Calculated properties

GeSb$_{2}$Te$_{4}$, two-dimensional crystal, ε$_{yy}$ = +1%, other strain components zero, y in-plane and ⊥ shortest lattice vector by GGA-PBEsol => E$_{strain}$ 0.499 meV/atom, uniaxial membrane stress (negative in compression) 0.931 N/m
In$_{4}$BP$_{5}$ (Cm), (001) biaxial strain, ε$_{∥}$ = +2%, ε$_{⊥}$ = 0 by GFN1-xTB (tight binding) => E$_{strain}$ 8.966 meV/atom, average of the two in-plane principal stresses (tension taken as positive) 2.971 GPa
MgNiH$_{2}$ (P4/mmm), +3% (001) biaxial strain by GGA-PBEsol (remark: doubtful) => E$_{strain}$ 11.36 meV/atom, average of the two in-plane principal stresses (tension taken as positive) 7.460 GPa
wurtzite BeO, uniaxially strained by +0.8% along [0001] by PET-OMAD-S+D3(BJ) (machine-learned potential) => E$_{strain}$ 0.647 meV/atom, axial stress under uniaxial loading (tensile positive) 3.809 GPa
GaAlO$_{3}$ (R3c), uniaxially strained by -1% along [0001] by SevenNet-l3i5 (machine-learned potential) => E$_{strain}$ 0.965 meV/atom, axial stress under uniaxial loading (tensile positive) -3.292 GPa
wurtzite InN (P63mc), +1.5% biaxial strain in the (0001) plane by GGA-PBE => E$_{strain}$ 5.192 meV/atom, average of the two in-plane principal stresses (tension taken as positive) 3.385 GPa
2H-SiC (P63mc), -2% biaxial strain in the (0001) plane by Tersoff (force field) => E$_{strain}$ 15.96 meV/atom, average of the two in-plane principal stresses (tension taken as positive) -12.79 GPa
Ga$_{3}$N$_{2}$As (I$\bar{4}$m2), (100) biaxial strain, ε$_{∥}$ = -4.5%, ε$_{⊥}$ = 0 by PET-OMAD-S (machine-learned potential) => E$_{strain}$ 54.85 meV/atom, average of the two in-plane principal stresses (tension taken as positive) -14.86 GPa
Sn$_{5}$S$_{2}$Se$_{2}$Te (Imm2), +1.5% (010) biaxial strain by GGA-PBEsol => E$_{strain}$ 4.175 meV/atom, average of the two in-plane principal stresses (tension taken as positive) 1.632 GPa
WTe$_{2}$, two-dimensional crystal, ε$_{biax}$ = +3% in plane by GGA-PBE => E$_{strain}$ 21.91 meV/atom, mean normal membrane stress (tension positive) 2.957 N/m
ScZnInO$_{4}$ (R3m), (0001) biaxial strain, ε$_{∥}$ = +1.5%, ε$_{⊥}$ = 0 by GGA-PBEsol => E$_{strain}$ 6.374 meV/atom, average of the two in-plane principal stresses (tension taken as positive) 5.592 GPa
Li$_{16}$TaNbP$_{8}$O (R3), +1.5% (0001) biaxial strain by PET-OMat-S (machine-learned potential) => E$_{strain}$ 1.771 meV/atom, average of the two in-plane principal stresses (tension taken as positive) 1.146 GPa